With DFT (PBEsol), we obtain for Mo at the Σ3 (112)[1-10] symmetric tilt grain boundary in fcc Rh (1.41 solute atoms per nm²) (remark: the same calculation in r2SCAN missed its lab check; the solute's site lies off the boundary plane) a strongest-binding-site segregation energy, relative to the most stable site in bulk Rh (negative if bound) of 0.05 eV.